DFT results

* ordered Mg0.5Zn0.5Ag (Fm-3m): r2SCAN (remark: not checked against measurements) ρ₀λ product (constant mean free path approximation) 8.82 ×10⁻¹⁶ Ω m²
* SrIrP (P213), r2SCAN structure: HSE06 ρ₀λ product (constant mean free path approximation) 38.2 ×10⁻¹⁶ Ω m²
* AgCdSb (F-43m), r2SCAN structure: r2SCAN (remark: without dispersion, so weakly bound layers or chains may lie too far apart) ρ₀λ product (constant mean free path approximation) 18.3 ×10⁻¹⁶ Ω m²
* lutetium tritelluride (Cmcm), r2SCAN structure, axes a < c < b: r²SCAN with spin–orbit coupling (remark: without dispersion, so weakly bound layers or chains may lie too far apart) (ρ₀λ)_a, constant mean free path 14.1 ×10⁻¹⁶ Ω m², b-axis ρ₀λ figure of merit in the constant-mean-free-path approximation 4990 ×10⁻¹⁶ Ω m², ρλ along the c axis at constant λ 14.1 ×10⁻¹⁶ Ω m², resistivity times electron mean free path (same λ for all states, from the directional mean of the conductivity) 21.1 ×10⁻¹⁶ Ω m²
* BaCu8P4 (I4/m), r2SCAN structure: LAK (ρ₀λ)_a, constant mean free path 32.0 ×10⁻¹⁶ Ω m², ρλ along the c axis at constant λ 12.6 ×10⁻¹⁶ Ω m², resistivity times electron mean free path (same λ for all states, from the directional mean of the conductivity) 21.2 ×10⁻¹⁶ Ω m²
* YWC2 (Pnma), r2SCAN structure, axes b < a < c: r²SCAN with spin–orbit coupling (ρ₀λ)_a, constant mean free path 35.5 ×10⁻¹⁶ Ω m², b-axis ρ₀λ figure of merit in the constant-mean-free-path approximation 17.2 ×10⁻¹⁶ Ω m², ρλ along the c axis at constant λ 22.1 ×10⁻¹⁶ Ω m², resistivity times electron mean free path (same λ for all states, from the directional mean of the conductivity) 22.8 ×10⁻¹⁶ Ω m²
* Sc9Ni5Ge8 (Immm), r2SCAN structure, axes a < b < c: PBEsol (ρ₀λ)_a, constant mean free path 14.5 ×10⁻¹⁶ Ω m², b-axis ρ₀λ figure of merit in the constant-mean-free-path approximation 34.9 ×10⁻¹⁶ Ω m², ρλ along the c axis at constant λ 58.2 ×10⁻¹⁶ Ω m², resistivity times electron mean free path (same λ for all states, from the directional mean of the conductivity) 26.2 ×10⁻¹⁶ Ω m²
* Li2CdPb (F-43m), r2SCAN structure: LAK (remark: the lattice has imaginary phonons at 295 K in one or more functionals) ρ₀λ product (constant mean free path approximation) 54.0 ×10⁻¹⁶ Ω m²
* ScRh3Si7 (R-3c), r2SCAN structure: PBEsol (ρ₀λ)_a, constant mean free path 46.8 ×10⁻¹⁶ Ω m², ρλ along the c axis at constant λ 116 ×10⁻¹⁶ Ω m², resistivity times electron mean free path (same λ for all states, from the directional mean of the conductivity) 58.4 ×10⁻¹⁶ Ω m²
* Ca3Ni4Ga4 (I-43m), r2SCAN structure: r2SCAN ρ₀λ product (constant mean free path approximation) 23.0 ×10⁻¹⁶ Ω m²
* YCuP2 (P4/nmm), r2SCAN structure: PBEsol (ρ₀λ)_a, constant mean free path 13.0 ×10⁻¹⁶ Ω m², ρλ along the c axis at constant λ 217 ×10⁻¹⁶ Ω m², resistivity times electron mean free path (same λ for all states, from the directional mean of the conductivity) 19.0 ×10⁻¹⁶ Ω m²
* ZrNi4Zn (F-43m), r2SCAN structure: LAK ρ₀λ product (constant mean free path approximation) 15.5 ×10⁻¹⁶ Ω m²
* MgCu2-type YNi2, r2SCAN structure: HSE06 ρ₀λ product (constant mean free path approximation) 19.0 ×10⁻¹⁶ Ω m²
* Li3Zn2Sn4 (P63/mmc), r2SCAN structure: HSE06 (ρ₀λ)_a, constant mean free path 27.2 ×10⁻¹⁶ Ω m², ρλ along the c axis at constant λ 50.8 ×10⁻¹⁶ Ω m², resistivity times electron mean free path (same λ for all states, from the directional mean of the conductivity) 32.1 ×10⁻¹⁶ Ω m²
* B2 nickel monoaluminide: TASK (remark: not checked against measurements) ρ₀λ product (constant mean free path approximation) 7.34 ×10⁻¹⁶ Ω m²
* aluminum diboride (P6/mmm), r2SCAN structure: LAK (ρ₀λ)_a, constant mean free path 11.2 ×10⁻¹⁶ Ω m², ρλ along the c axis at constant λ 6.67 ×10⁻¹⁶ Ω m², resistivity times electron mean free path (same λ for all states, from the directional mean of the conductivity) 9.13 ×10⁻¹⁶ Ω m²